Simulation summary

Si-III, Be at a substitutional site, 1 in 64
functional: BEEF-vdW
remark: doubtful: it includes the strain energy of another functional's geometry
substitution energy E_sub: 1.24 eV